Simulation summary

CsNaSnI6 (P312) was studied in r2SCAN+rVV10, where its quadrupole coupling size (Na) equals 0.415 MHz, its highest NQR line (Na) equals 0.208 MHz, its field gradient Vzz (Sn) equals -0.41 ×10²¹ V/m², its field gradient's asymmetry (Sn) equals 0.00, its field gradient Vzz (I) equals 60.2 ×10²¹ V/m² and its field gradient's asymmetry (I) equals 0.15. Within r²SCAN, Fr$_2$LiAl$_3$F$_{12}$ (#166) is found to have a mean Bader charge (Fr) of 0.96 e, a mean Bader charge (Li) of 0.93 e, a mean Bader charge (Al) of 2.64 e and a mean Bader charge (F) of -0.90 e. CmVO$_3$ (#62) was studied in r2SCAN+U, where its hole mass (along c) equals 3.3 m_e, its hole mass (along a) equals 3.7 m_e and its hole mass (along b) equals 4.9 m_e. Within r2SCAN+rVV10, Li$_2$TlScI$_6$ (#146) is found to have an energy of formation of -1.22 eV/atom. Al₂AgPtTi₂ (No. 187) was studied in r²SCAN, where its interband ε2 (0.5 eV) equals 27, its interband ε2 (0.75 eV) equals 30, its interband ε2 (1 eV) equals 35, its interband ε2 (1.25 eV) equals 28, its interband ε2 (1.5 eV) equals 24 and its interband ε2 (2 eV) equals 19. Within r²SCAN, wurtzstannite Cu$_2$MnGeSe$_4$ is found to have a hole mass (along a) of 0.60 m_e, a hole mass (along b) of 2.2 m_e and a hole mass (along c) of 2.3 m_e. Within r2SCAN+rVV10, CuInSnSe$_4$ (#74) is found to have a gap slope with pressure of 31.0 meV/GPa, a computed gap slope with log volume of -2.12 eV, a computed least direct gap slope with log volume of -2.64 eV and a hydrostatic bulk modulus of 68.5 GPa. Sn$_4$BiSbTe$_2$ (#10) was studied in r2SCAN+rVV10, where its permittivity at 633 nm (ε1) equals -20 and its permittivity at 633 nm (ε2) equals 34. Zn$_2$Ga$_6$Al (#146) was studied in r²SCAN, where its electrons per atom (filled shells, Al 3p) equals 2.1 and its band centre from the Fermi level (filled shells, Al 3p) equals -3.95 eV. Within r2SCAN+rVV10, CsTl$_2$AgCl$_4$ (#63) is found to have a hole mass (along c) of 0.77 m_e, a hole mass (along a) of 1.2 m_e and a hole mass (along b) of 7.5 m_e. Rb2Mn3Br8 (R-3m) was studied in r2SCAN+U+rVV10 shifted to the HSE06 gap, where its refractive index at 589 nm (across c) equals 1.81 and its refractive index at 589 nm (along c) equals 1.80. Within r²SCAN, Sr2Pd4In3Bi (P-4m2) is found to have a volume of 24.1 Å³/atom.